Calculated properties

1. Ge4SeS3 in Pm: r2SCAN-L (remark: doubtful) hole mass (harmonic mean over directions) 1.394 m_e
2. FrLi3S2 in P-3m1: BLYP+D4+SOC hole mass (harmonic mean over directions) 2.831 m_e, shear modulus (Hill average) 4.11 GPa, Young's modulus (Hill average) 10.55 GPa, elastic constant C11 15.35 GPa, elastic constant C12 7.13 GPa
3. Li2ZrCl6 in R-3: r2SCAN+D3(BJ)-ATM hole mass (harmonic mean over directions) 1.612 m_e
4. Mg3CdSTe3 in R3m: TM (remark: doubtful) hole mass (harmonic mean over directions) 0.433 m_e
5. Fr2TlScCl6 in Fm-3m: LDA (VWN) hole mass (harmonic mean over directions) 0.703 m_e
6. NaAlSe2S in Cm: DFT (r2SCAN) hole mass (harmonic mean over directions) 0.142 m_e
7. GaAl4P5 in I-4: TM hole mass (harmonic mean over directions) 0.346 m_e
8. La4Lu2O9 in P-3m1: r2SCAN+D3(BJ)-ATM hole mass (harmonic mean over directions) 1.987 m_e
9. WMo2S2Se4 in Cm: TASK hole mass (harmonic mean over directions) 0.798 m_e
10. bismuth selenoiodide in P63mc: r2SCAN+D4 hole mass (harmonic mean over directions) 1.172 m_e
11. LiRbTe in F-43m: DFT (PBEsol) (remark: doubtful) hole mass (harmonic mean over directions) 7.798 m_e
12. Ag2SCl6 in C2/m: HLE17 hole mass (harmonic mean over directions) 2.360 m_e
13. MgCdSSe in P3m1, under an applied pressure of 1.5 GPa: AM05 hole mass (harmonic mean over directions) 0.453 m_e
14. Cs2Rb2K3NaS4 in Fmm2: DFT (r2SCAN) (remark: doubtful) hole mass (harmonic mean over directions) 2.079 m_e
15. Ca2PbI6 in C2/m: DFT (LDA) hole mass (harmonic mean over directions) 0.867 m_e
16. Li2CuAsS4 in I-42m: PBEsol+D3+SOC (remark: doubtful) hole mass (harmonic mean over directions) 1.197 m_e